First-principles data

## Ag2SnSe2S (Cmc21), holes
r2SCAN + spin-orbit coupling results
remark: The undoped crystal's own electrons and holes change the coefficient by 10 μV/K or more up to 10¹⁸ per cm³ at 300 K, up to 10¹⁹ at 600 K and up to 10²⁰ at 900 K, and the second set's often at heavier doping and lower temperature too. Those values, of which some even have their sign reversed, hang on the gap, and on giving electrons and holes the same relaxation time. r2SCAN usually makes a gap too narrow. HSE06 gives these bands a gap of 0.80 eV
peak thermoelectric power factor per relaxation time at 300 K for a thermopower magnitude of 100 μV/K or more: 9.5 ×10¹⁰ W/(m K² s)

## MnP-type rhodium silicide
r2SCAN + spin-orbit coupling results
remark: The undoped crystal's own electrons and holes change the coefficient by 10 μV/K or more up to 10²¹ per cm³ at 300 K, up to 10²¹ at 600 K and up to 10²¹ at 900 K, and the second set's often at heavier doping and lower temperature too. Those values, of which some even have their sign reversed, hang on the overlap, and on giving electrons and holes the same relaxation time. HSE06 gives these bands no gap
intrinsic σ/τ along the a axis at 300 K: 31 ×10¹⁸ per Ω m s
intrinsic σ/τ along the a axis at 600 K: 32 ×10¹⁸ per Ω m s
intrinsic σ/τ along the a axis at 900 K: 35 ×10¹⁸ per Ω m s
ratio of b-axis electrical conductivity to relaxation time at 300 K without doping: 230 ×10¹⁸ per Ω m s
ratio of b-axis electrical conductivity to relaxation time at 600 K without doping: 230 ×10¹⁸ per Ω m s
ratio of b-axis electrical conductivity to relaxation time at 900 K without doping: 240 ×10¹⁸ per Ω m s

## defect chalcopyrite zinc gallium selenide, hole carriers
HSE06 + spin-orbit coupling results
S (300 K, doping 1e+18 cm⁻³): 524 μV/K
S (300 K, doping 1e+19 cm⁻³): 329 μV/K
S (300 K, doping 1e+20 cm⁻³): 154 μV/K
S (300 K, doping 1e+21 cm⁻³): 53 μV/K

## monoclinic Sr2InF7 (P21/c)
r2SCAN meta-GGA results
averaged Sr self-IFC: 123 N/m
averaged In self-IFC: 319 N/m
averaged F self-IFC: 98 N/m